Simulation summary

We ran r2SCAN+rVV10 on wurtzite Al₀.₇₅Y₀.₂₅N(0001) sandwiched between short-circuited B-terminated ZrB₂(0001) electrodes (8 cation planes thick, ordered alloy with zigzag chains of the rarer cation, AlB2-type ZrB2 strained to fit the film, abrupt single-domain model, at the interface that the polarization points toward) (remark: not checked against measurements; the electrode is strained by up to 5.6%) and found that its areal density of contacts from the film's Al to the electrode's B is 8.1 per nm², its shortest length of contacts from the film's Al to the electrode's B is 2.27 Å, its mean length of contacts from the film's Al to the electrode's B is 2.29 Å, its areal density of contacts from the film's Y to the electrode's B is 10.7 per nm², its shortest length of contacts from the film's Y to the electrode's B is 2.50 Å and its mean length of contacts from the film's Y to the electrode's B is 2.90 Å.